Simulation summary

Q: What does HISS give for a Ge dangling bond (Ge_3≡Ge•) with added O near the GeO₂/Ge(001) interface (1.4 Å deep in Ge, measured from interface 2) (remark: one site in one model; shallow levels aren't counted; a lower structure may be missing; the passivant also bonds to other atoms)?
A: The stable defect charge state q from VBM to CBM of Ge is -1 e.

Task: estimate the hybrid DFT (HSE06) result for a Ge dangling bond (backed by three Ge) with added OH near the interface of HfO2 on Ge(001) (0.6 Å into the Ge from interface 2, the lower (001) face of Ge against HfO2) (remark: one site in one model; shallow levels aren't counted; a lower structure may be missing; the passivant also bonds to other atoms; a nearby site is lower; a lower state of another sort isn't counted; its depth differs with its charge).
Answer: stable defect charge state q from VBM to CBM of Ge 0.00 e